Calculated properties

| Compound | Symmetry | Method | net magnetic moment μ [μ_B/atom] |
|---|---|---|---|
| MAB phase Mn2AlB2 | #65 | r²SCAN | 0.00 |
| Sb2TeSe2 | R-3m | r²SCAN+D3 | 0.00 |